According to r2SCAN meta-GGA, tetragonal Y2Pd4Ga3Ge (space group P-4m2) has a plasma energy ħω_p of 4.08 eV, a root-mean-square Fermi velocity of 4.81 ×10⁵ m/s, a λ × ρ_0 of 15.6 ×10⁻¹⁶ Ω m², a minimum plasma energy ħω_p of 2.42 eV, a max. plasma freq. of 4.69 eV and a ρλ product along the best axis of 11.6 ×10⁻¹⁶ Ω m².
According to r2SCAN meta-GGA, rhombohedral Mg3Ag2Al7 (space group R-3m) has a ħω_p (intraband, unscreened) of 6.05 eV, a lowest principal unscreened plasma frequency of 3.86 eV, a lowest-energy plasmon of 13.34 eV, a Q_LSP (−ε′/ε″) at 633 nm of 0.75, a fraction of incident sunlight absorbed by an opaque specimen of 22 % and a visible light transmittance of a 10 nm film of 11 %.